First-principles data

gas-phase reaction RhCl3 → RhCl2 + Cl by r²SCAN-D4//PBE0-D3(BJ) (remark: not checked against measurements; a ground state's spin is unsure) -> bond dissociation enthalpy at 298 K 231.6 kJ/mol